Calculated properties

formula, symmetry, case, theory, remark, result
amorphous gallium zinc oxide with an atomic Ga:Zn ratio of 5:1, -, "Ga atom (neighbours O at 1.83, 1.85 and 1.86 Å; H at 1.56 Å; nearest metal Ga at 2.87 Å; 1.56 Å from the defect) at an O vacancy holding one H (charge +1; as H on metal; the missing O was bonded to 2 Ga and 1 Zn; nearest metals Ga at 1.6 Å, Zn at 2.3 Å, Ga at 2.8 Å, Ga at 2.8 Å and Ga at 3.2 Å)", HSE06 on r2SCAN geometries, such values missed their lab check; a learned potential made the glass, nuclear quadrupole coupling constant C_Q of ⁷¹Ga -22.0 MHz; ηQ 0.44
amorphous 3:1:2 indium-gallium-zinc oxide, -, "O atom (bonded to 2 In and 2 Zn; 4.00 Å from the defect) at two interstitial H from a split H2 (charge 0; as one H on metal and a hydroxyl; the metals nearest to either H are Zn at 1.6 Å, Zn at 1.9 Å, Ga at 2.3 Å, Zn at 2.5 Å and In at 2.7 Å)", LAK on r2SCAN geometries, such values missed their lab check; a learned potential made the glass; includes a lasting rearrangement of the glass, ¹⁷O quadrupolar coupling constant C_Q 1.99 MHz
"thermal ALD of Ni on Ni(111) from Ni(tmeda)Cl2, then (CH3)2NNH2", -, "doses: 10 Pa for 2 s then 100 Pa for 10 s, with 5 s purges, tmeda: tetramethylethylenediamine", a mean-field microkinetic model on optB88-vdW//rev-vdW-DF2 (worse than guessing on published processes), "this model missed its lab check; the model has no sink for the precursor's carbon, so any that stays limits growth; no sign that the precursor is stable", high-temperature end of the ALD window for a scan from 50 to 400 °C 300 °C
"oxidative addition of CH4 to Ir(C2H4)(acac) in the gas phase, giving IrH(C2H4)(acac)(CH3)", -, acac: acetylacetonate, transition-state theory with Eckart tunneling on PBE0-D3(BJ)//ωB97X-D3(BJ), "the same calculation in ωB97M-V missed its lab check on rates; in ωB97M-V at 300 °C it's limited by collisions, so only an upper bound; overstated, as the saddle lies below the reactants; may be far slower at low pressure", log₁₀[k∞(100 °C)/(cm³ molec⁻¹ s⁻¹)] -9.2; log₁₀[k∞(200 °C)/(cm³ molec⁻¹ s⁻¹)] -9.2; log₁₀[k∞(300 °C)/(cm³ molec⁻¹ s⁻¹)] -9.2; log₁₀[k∞(400 °C)/(cm³ molec⁻¹ s⁻¹)] -9.1
the reaction cyclo[CH(O)CHCHCHCH]* → cyclo[CCHCH(O)CHCH]* + H* on Ir(100), -, -, rev-vdW-DF2, this method missed its lab check, activation energy from the adsorbed reactant 0.88 eV
diffusion of the pair of substitutional As and a vacancy on Si sites along the (101) twin boundary in MnP-type NiSi, -, -, DFT (PBEsol), not checked against measurements, point-defect segregation energy from bulk NiSi (negative if exothermic) 0.01 eV
a-SiO2 (4.1 OH/nm²), -, "band of the Si-O stretch of OH bonded to Hf and Si (one mode per cell) at the reacting site before the step O-H* + O-Hf(OMe)3* → (O)2Hf(OMe)2* + MeOH (earlier: Hf(OMe)4 monomer binds at O-H and loses OMe as MeOH), in-plane cell area of 1.5 nm²", r2SCAN+rVV10, "not checked against measurements; one small patch, and a learned potential made the glass", IR intensity per cell with the field normal to the surface 52 km/mol
Al(acac)(CH3) adsorbed on Al/Cu-terminated η2-CuAl(001) (axes b < c < a), -, acac: acetylacetonate, rev-vdW-DF2, -, maximum Al–O bond distance in the adsorbate 1.88 Å; maximum C–O bond distance in the adsorbate 1.50 Å
adsorbate-free Rh(111), -, "band of the C-C stretch of CH bonded to two C and Ru (the higher in wavenumber of 2 such; 2 modes per cell) at the reacting site after the step RuCp2 → Ru(C5H5)* + C5H5*, in-plane cell area of 1.0 nm²", r2SCAN+rVV10, not checked against measurements; the product may have lower forms, IR intensity per cell with the field normal to the surface 0.2 km/mol
amorphous In-Ga-Zn oxide (In:Ga:Zn = 3:1:1), -, "O atom (bonded to 3 In and 1 Zn; 2.44 Å from the defect) at interstitial H (charge +1; as a hydroxyl; nearest metals In at 2.4 Å, Zn at 2.5 Å, Zn at 2.6 Å, In at 2.6 Å and In at 2.6 Å)", HSE06 on r2SCAN geometries, "such values missed their lab check; a learned potential made the glass; the sign means little, as η is near 1", ¹⁷O quadrupolar coupling constant C_Q -1.43 MHz
tetragonal NbAl3 (niobium trialuminide), I4/mmm, "(101) surface, D0_22 structure, 17.5 Å slab relaxed in a 1×1 surface cell, cleaved between planes 0.87 Å apart, Al-terminated on both sides, one face, outermost Al atom", r2SCAN meta-GGA, r2SCAN probably overstates the clean faces' magnetism, "surface-normal shift from the bulk lattice site (positive toward the vacuum, lower of 2 different values) -0.13 Å; outward shift from the ideal bulk position, largest of its 2 distinct values -0.12 Å; lateral shift from the ideal bulk position, minimum of 2 distinct values 0.09 Å; lateral displacement from the bulk site, the higher of its 2 distinct values 0.35 Å; q_Bader (lower of 2 distinct values) -0.08 e; QTAIM charge (higher of the 2 different values it takes) -0.01 e"
4H-SiC, P63mc, "B on C's site next to Mg on Si's site, on the quasi-cubic site of C and the quasi-cubic site of Si, net spin 1 μB at charge +2 and 2 μB at charge +1", DD-r2SCAN, "it has rearranged away from the named sites; one charge is never the lowest (negative U); the same atoms are lower as another defect; from an extrapolated curve; such barriers missed their lab check, and real ones can be far lower", "classical activation energy for electron capture at charge +2, from the CC diagram 1.21 eV; classical hole capture barrier at charge +1 from the configuration coordinate diagram 0.98 eV"
orthorhombic TiSi2 (titanium disilicide), Fddd, "randomly placed Co atoms on Ti sites, c = 2.9/100 per lattice site, or 9% relative to Ti sites only, static ions, directional average", PBEsol + Kubo-Greenwood, -, ρ0 115 μΩ-cm; residual resistivity per unit defect concentration 40 μΩ cm per % of sites
amorphous 10:1:1 indium-gallium-zinc oxide, -, "O atom (bonded to 3 In; 3.18 Å from the defect) at an O vacancy (charge +2; the missing O was bonded to 4 In; nearest metals In at 2.2 Å, In at 2.4 Å, In at 2.7 Å, In at 2.8 Å and In at 3.5 Å)", HSE06 on r2SCAN geometries, such values missed their lab check; a learned potential made the glass, ¹⁷O quadrupolar coupling constant C_Q 5.34 MHz
cubic GaAs (gallium monoarsenide), F-43m, "Cr on Ga's site at the As core of the perfect 60° dislocation, Burgers vector 1/2⟨110⟩, line along ⟨110⟩, glide plane (111), core structure: glide set, with a 5/7 ring and a single period, one defect per 16.0 Å of line", r2SCAN meta-GGA, -, "nearest-neighbor distance of Cr in bulk, q = -1 2.46 Å; net charge on the chromium atom from Löwdin population analysis, for the bulk defect with total charge -1 0.86 e; m_Hirshfeld(Cr) in the bulk, q = -1 3.57 μ_B"
ferroelectric orthorhombic hafnium(IV) oxide, -, "substitutional La on the Hf site complexed with substitutional Zr on the Hf site (LaHf–ZrHf), charge 0, spin 1/2, about C1 symmetry, nucleus: Zr with 7 O at 1.98 to 2.31 Å, part of the defect, 3.69 Å from the atom with the most spin", HSE06 hybrid DFT, "a lower, rearranged state exists; the electron may be partly the host's own", ⁹¹Zr quadrupole coupling constant CQ 30.1 MHz; quadrupolar asymmetry parameter ηQ 0.56; N↑ − N↓ in the atom's Voronoi cell 0.000 electrons